| Crystal | Symmetry | System | Method | Calculated energy band gap [eV] |
|---|---|---|---|---|
| CoPtCu (100) surface | No. 107 | 5.3 Å film | HSE | 0.00 |
| Ta2Al | - | (101)-oriented film, about 10 Å thick, with Ga for the outermost Al | WC | 0.00 |
| half-Heusler ZrNiBi (110) surface | - | 6.6 Å film | GGA-PBEsol | 0.00 |
| NiPd3Au3In2 | Cm | - | HSEsol | 0.00 |